DFT results

Q: What does optB88-vdW//r2SCAN+rVV10 give for the reaction [C6H6N]* + AlHMe2 → Me* + [C6H6N]AlHMe (AlHMe2 = hydridodimethylaluminium) at a full inhibitor layer of aniline (bound by aniline → C6H6N* + ½ H2; 5.4 per nm²) on bare Cu(111) (1.48 nm² cell) (remark: not checked against measurements; a lower path may exist; an inhibitor lifts off the surface, over an unknown barrier; includes a rearrangement of the surface; its electronic state is in doubt; the top may be a constrained point on the way into the layer)?
A: The saddle-point energy relative to the isolated reactants is 3.23 eV.

Q: What does optB88-vdW//r2SCAN+rVV10 give for the reaction HfCpCl3 → C5H4Cl3Hf* + H* (by C-H scission; HfCpCl3 = trichloro(cyclopentadienyl)hafnium) at a full inhibitor layer of butanethiol (bound by BuSH → C4H9S* + ½ H2; 6.1 per nm²) on bare W(110) (1.48 nm² cell) (remark: not checked against measurements; from a constrained structure, not a true saddle; the inhibitors move aside, over an unknown barrier)?
A: The saddle-point energy relative to the isolated reactants is 5.18 eV, the ETS − EIS, with the adsorbed state as initial state (IS) is 5.62 eV and the TS energy on the inhibited surface relative to that on the uninhibited surface, each at its best site is 7.39 eV.

Task: estimate the HSE06-D3(BJ)//r2SCAN+rVV10 result for the reaction Ru(tmm)(CO)3 → Ru(tmm)(CO)2* + CO (Ru(tmm)(CO)3 = tricarbonyl(trimethylenemethane)ruthenium) at a full inhibitor layer of phenylphosphonic acid (bound by PhPO3H2 + OH* → PC6H6O3* + H2O; 3.4 per nm²), less one molecule per cell, on amorphous SiO2 with 4.1 OH per nm² (1.45 nm² cell) (remark: not checked against measurements; a higher saddle may lie on the way; from a constrained structure, not a true saddle; one patch of a glass that a learned potential made; the constraint may raise the top; the slab has a lower form).
Answer: saddle-point energy relative to the isolated reactants 2.48 eV, ETS − EIS, with the adsorbed state as initial state (IS) 3.35 eV and TS energy on the inhibited surface relative to that on the uninhibited surface, each at its best site 1.54 eV

Task: estimate the rev-vdW-DF2//r2SCAN+rVV10 result for the reaction Co(CO)3(NO) → Co(CO)3(NO)* (between the inhibitors) at a full inhibitor layer of (dimethylamino)trimethylsilane (bound by SiMe3(NMe2) → SiC5H14N* + ½ H2; 1.9 per nm²) on bare Ru(0001) surface (in-plane cell area 1.57 nm²) (remark: not checked against measurements; the inhibitors move aside, over an unknown barrier; the top may be a constrained point on the way into the layer).
Answer: saddle-point energy relative to the isolated reactants 0.56 eV and ETS − EIS, with the adsorbed state as initial state (IS) 0.89 eV

Task: estimate the HSE06-D3(BJ)//r2SCAN+rVV10 result for the reaction MoOCl4 → MoOCl3* + Cl* on (-111) facet of monoclinic HfO2 bearing 2.3 terminal and 2.3 bridging hydroxyl (OH) groups per square nanometer (in-plane cell area 1.31 nm²) (remark: r2SCAN+rVV10 missed its lab check on barriers; a higher saddle may lie on the way; a lower path may exist; other bonds change too).
Answer: saddle-point energy relative to the isolated reactants -2.30 eV

Task: estimate the rev-vdW-DF2//r2SCAN+rVV10 result for the reaction MoO2Cl2 → MoO2Cl* + Cl* at a full inhibitor layer of iodoethane (bound by EtI → C2H5* + I*; 2.6 per nm²) on bare Mo(110) surface (in-plane cell area 1.54 nm²) (remark: not checked against measurements; a higher saddle may lie on the way; from a constrained structure, not a true saddle; the inhibitors move aside, over an unknown barrier).
Answer: saddle-point energy relative to the isolated reactants -2.42 eV

Q: What does optB88-vdW//r2SCAN+rVV10 give for the reaction Ru(EtCp)2 → C14H17Ru* + H* (by C-H scission, on the surface's metal atoms; Ru(EtCp)2 = bis(ethylcyclopentadienyl)ruthenium) at a full inhibitor layer of benzaldehyde (bound by benzaldehyde → benzaldehyde*; 2.2 per nm²) on bare TiN(100) (1.78 nm² cell) (remark: not checked against measurements; from a constrained structure, not a true saddle)?
A: The saddle-point energy relative to the isolated reactants is 0.79 eV, the ETS − EIS, with the adsorbed state as initial state (IS) is 1.85 eV and the TS energy on the inhibited surface relative to that on the uninhibited surface, each at its best site is 0.58 eV.

Task: estimate the optB88-vdW//r2SCAN+rVV10 result for the reaction [C6H6N]* + MoO2Cl2 → Cl* + [C6H6N]MoO2Cl at a full inhibitor layer of aniline (bound by aniline + OH* → C6H6N* + H2O; 4.9 per nm²), less one molecule per cell, on hydroxylated w-ZnO(0001) with 5.6 bridging OH nm⁻² (in-plane cell area 1.44 nm²) (remark: not checked against measurements; an unconfirmed saddle; the polar slab has an unscreened field).
Answer: saddle-point energy relative to the isolated reactants -0.47 eV and ETS − EIS, with the adsorbed state as initial state (IS) 0.10 eV